tetragonal In2AlAs2Sb (I-4m2, #119), pressure: 3 GPa by DFT-HSE06 -> computed minimum vertical band gap 1.034 eV
rhombohedral Ba2SbBr (R-3m, #166) by r2SCAN+SOC -> volume per atom 42.8 Å^3/atom
tetragonal RbK3Se2 (P-4m2, #115) by PET-OMAD-S (machine-learned potential) (remark: without LO-TO splitting) -> highest-frequency Γ mode without LO–TO splitting 131 cm^-1
orthorhombic Ca3GeF2 (Cmcm, #63) by DFT-HSE06 -> computed band-gap energy 1.45 eV